Calculated properties

Within HSE06, a Nb atom occupying a Zn lattice site (NbZn) in ordered Mg0.5Zn0.5O (Pmc2_1) (alloy with an ordered atomic arrangement) is found to have a zero phonon line (hole capture at charge +2) of 2.23 eV, a relaxation energy (hole capture at charge +2) of 1.27 eV, a mean phonon energy (hole capture at charge +2) of 75 meV, a lower bound on the Huang Rhys factor (hole capture at charge +2) of 17.1, a classical barrier to nonradiative capture (hole capture at charge +2) of 0.18 eV and an emission peak if radiative (hole capture at charge +2) of 0.96 eV.
A Fe atom occupying an Al lattice site (FeAl) in ordered In0.25Al0.75P (P-43m) (alloy with an ordered atomic arrangement) was studied in r²SCAN with HSE06 band edges (remark: this method missed its lab check on levels), where its zero phonon line (hole capture at charge -1) equals 1.33 eV, its relaxation energy (hole capture at charge -1) equals 0.10 eV and its emission width at 300 K (hole capture at charge -1) equals 0.17 eV.
Within HSE06, the P interstitial (P_{i}) in fluorite cerium dioxide (remark: a lower state may be missing; an unsure finite-size correction; this method missed its lab check on levels) is found to have a zero phonon line (hole capture at charge +4) of 2.61 eV, a relaxation energy (hole capture at charge +4) of 1.07 eV, a mean phonon energy (hole capture at charge +4) of 64 meV, a lower bound on the Huang Rhys factor (hole capture at charge +4) of 16.7, a classical barrier to nonradiative capture (hole capture at charge +4) of 0.55 eV and an emission peak if radiative (hole capture at charge +4) of 1.54 eV.
Pd on Zn's site in ZnTe (F-43m) was studied in HSE06, where its zero phonon line (electron capture at charge 0) equals 1.56 eV, its relaxation energy (electron capture at charge 0) equals 0.19 eV, its mean phonon energy (electron capture at charge 0) equals 17 meV, its lower bound on the Huang Rhys factor (electron capture at charge 0) equals 11.1, its classical barrier to nonradiative capture (electron capture at charge 0) equals 2.43 eV and its emission peak if radiative (electron capture at charge 0) equals 1.36 eV.
Ta on Al's site in GaAlSb2 (P-4m2) (an ordered alloy) was studied in HSE06, where its zero phonon line (electron capture at charge +1) equals 0.87 eV, its relaxation energy (electron capture at charge +1) equals 0.07 eV, its emission peak if radiative (electron capture at charge +1) equals 0.81 eV and its emission width at 300 K (electron capture at charge +1) equals 0.14 eV.
A Cd atom occupying a Ta lattice site (CdTa) in orthorhombic tantalum(V) nitride (8f Wyckoff site, 6 N neighbours, mean distance 2.09 Å) was studied in r²SCAN with HSE06 band edges, where its zero phonon line (hole capture at charge +2) equals 1.26 eV, its relaxation energy (hole capture at charge +2) equals 0.57 eV, its mean phonon energy (hole capture at charge +2) equals 129 meV, its classical barrier to nonradiative capture (hole capture at charge +2) equals 0.21 eV and its emission width at 300 K (hole capture at charge +2) equals 0.64 eV.
Within r²SCAN with HSE06 band edges, the P interstitial (P_{i}) in ordered In0.25Al0.75As (P-43m) (alloy with an ordered atomic arrangement) (remark: a lower state may be missing) is found to have a zero phonon line (hole capture at charge -1) of 1.18 eV, a relaxation energy (hole capture at charge -1) of 0.20 eV, a mean phonon energy (hole capture at charge -1) of 34 meV, a lower bound on the Huang Rhys factor (hole capture at charge -1) of 5.9, a classical barrier to nonradiative capture (hole capture at charge -1) of 1.20 eV and an emission width at 300 K (hole capture at charge -1) of 0.25 eV.
Within DD-RSH-CAM, a Hf atom occupying a Ga lattice site (HfGa) in ordered Ga0.25Al0.75P (P-43m) (alloy with an ordered atomic arrangement) (remark: this method missed its lab check on levels) is found to have a zero phonon line (hole capture at charge 0) of 2.05 eV, a relaxation energy (hole capture at charge 0) of 0.12 eV, an emission peak if radiative (hole capture at charge 0) of 1.94 eV and an emission width at 300 K (hole capture at charge 0) of 0.18 eV.
A Fe atom occupying a Pb lattice site (FePb) in orthorhombic perovskite PZO (Pbam) (4-fold oxygen-coordinated 4g site, mean bond distance 2.50 Å) was studied in r²SCAN with HSE06 band edges (remark: this method missed its lab check on levels), where its zero phonon line (electron capture at charge +1) equals 1.94 eV, its relaxation energy (electron capture at charge +1) equals 1.28 eV, its mean phonon energy (electron capture at charge +1) equals 65 meV, its lower bound on the Huang Rhys factor (electron capture at charge +1) equals 19.7 and its classical barrier to nonradiative capture (electron capture at charge +1) equals 0.08 eV.
Within DD-RSH-CAM, the Au interstitial (Au_{i}) in α-calcium fluoride (remark: a lower state may be missing; the guest may have taken a host atom's site; this method missed its lab check on levels) is found to have a zero phonon line (electron capture at charge +2) of 8.21 eV, a relaxation energy (electron capture at charge +2) of 3.48 eV, an emission peak if radiative (electron capture at charge +2) of 4.73 eV and an emission width at 300 K (electron capture at charge +2) of 1.13 eV.
Within r²SCAN+rVV10 with HSE06 band edges, a Rh atom occupying an Al lattice site (RhAl) in ordered AlSb0.75As0.25 (P-43m) (alloy with an ordered atomic arrangement) (remark: a lower state may be missing) is found to have a zero phonon line (electron capture at charge +1) of 0.93 eV, a relaxation energy (electron capture at charge +1) of 0.11 eV, a mean phonon energy (electron capture at charge +1) of 27 meV, a lower bound on the Huang Rhys factor (electron capture at charge +1) of 4.0, a classical barrier to nonradiative capture (electron capture at charge +1) of 1.58 eV and an emission width at 300 K (electron capture at charge +1) of 0.18 eV.
Within r²SCAN with HSE06 band edges, Ca on B's site in zinc-blende BP (F-43m) (remark: this method missed its lab check on levels) is found to have a zero phonon line (hole capture at charge -1) of 1.54 eV, a relaxation energy (hole capture at charge -1) of 0.15 eV, a mean phonon energy (hole capture at charge -1) of 53 meV, a lower bound on the Huang Rhys factor (hole capture at charge -1) of 2.7, a classical barrier to nonradiative capture (hole capture at charge -1) of 3.36 eV and an emission width at 300 K (hole capture at charge -1) of 0.24 eV.
Interstitial Co in Zn2SnO4 (P4122) was studied in r²SCAN with HSE06 band edges (remark: a lower state may be missing; a charge may not be stable; an unsure finite-size correction; the carriers may be the host's own; the guest may have taken a host atom's site), where its zero phonon line (electron capture at charge +4) equals 3.06 eV, its relaxation energy (electron capture at charge +4) equals 0.52 eV, its mean phonon energy (electron capture at charge +4) equals 66 meV, its lower bound on the Huang Rhys factor (electron capture at charge +4) equals 7.8, its classical barrier to nonradiative capture (electron capture at charge +4) equals 3.12 eV and its emission width at 300 K (electron capture at charge +4) equals 0.47 eV.
Within DD-RSH-CAM, a K atom occupying a Ga lattice site (KGa) in luzonite Ga0.75Al0.25As (alloy with an ordered atomic arrangement) (remark: a charge may not be stable) is found to have a zero phonon line (electron capture at charge -1) of 1.05 eV, a relaxation energy (electron capture at charge -1) of 0.36 eV, a mean phonon energy (electron capture at charge -1) of 14 meV, a classical barrier to nonradiative capture (electron capture at charge -1) of 0.33 eV, an emission peak if radiative (electron capture at charge -1) of 0.69 eV and an emission width at 300 K (electron capture at charge -1) of 0.33 eV.
A Na atom occupying a Cd lattice site (NaCd) in ordered Mg0.75Cd0.25Te (P-43m) (alloy with an ordered atomic arrangement) was studied in DD-RSH-CAM (remark: not converged with the cell's size; a lower state may be missing; a charge may not be stable; this method missed its lab check on levels), where its zero phonon line (electron capture at charge 0) equals 2.77 eV, its relaxation energy (electron capture at charge 0) equals 0.46 eV, its mean phonon energy (electron capture at charge 0) equals 23 meV, its lower bound on the Huang Rhys factor (electron capture at charge 0) equals 20.3, its classical barrier to nonradiative capture (electron capture at charge 0) equals 2.89 eV and its emission peak if radiative (electron capture at charge 0) equals 2.31 eV.
Within HSE06, a Ta atom occupying a Si lattice site (TaSi) in zinc-blende Ge0.5Si0.5 is found to have a zero phonon line (hole capture at charge -1) of 0.67 eV, a relaxation energy (hole capture at charge -1) of 0.08 eV, a mean phonon energy (hole capture at charge -1) of 31 meV, a lower bound on the Huang Rhys factor (hole capture at charge -1) of 2.7, a classical barrier to nonradiative capture (hole capture at charge -1) of 1.05 eV and an emission peak if radiative (hole capture at charge -1) of 0.59 eV.